At the r2SCAN meta-GGA level, a slab model of the (110) surface of CaMgYZn (approximately 10 Å thick, with Sc on the outermost Ca sites) (remark: doubtful) shows a density of electronic states g(E) within roughly 0.2 eV on either side of the Fermi level of 1.021 states/eV per atom.
According to DFT (PBEsol), substitutional bismuth on the tellurium site (site 2 of 3) in Pb6SSe2Te3 (space group P1, no. 1) (on 1 of 6 sublattice sites) has a calculated gap between the highest occupied and lowest unoccupied levels of 0.000 eV.
At the HSE06 hybrid DFT level, Cu2SiSe3 (space group Cm, no. 8) shows a calculated electronic band gap of 0.59 eV.
According to MVS, MnGa12 (space group Im-3, no. 204) has a net magnetization of 0.24 μB/atom.
According to r2SCAN+SOC, a beta-diniobium carbide(10-10) slab (15.6 Å thick film) has a work function of 3.50 eV.
At the WC level, a slab model of the (11-20) surface of BaCu2Al (ca. 13 Å thick, in the ordered crystal's own setting) shows a work function of 2.60 eV.
According to WC, a neutral hydrogen interstitial in Zr2MoCu (space group Fm-3m, no. 225) (cell size N_atoms = 32) has a density of electronic states g(E) within roughly 0.4 eV on either side of the Fermi level of 0.721 states/eV per atom.
According to HSE06 hybrid DFT, an Ag2CuInS4(100) slab (space group I-4, no. 82) (8.4 Å thick film) has a density of electronic states g(E) within roughly 0.2 eV on either side of the Fermi level of 0.276 states/eV per atom.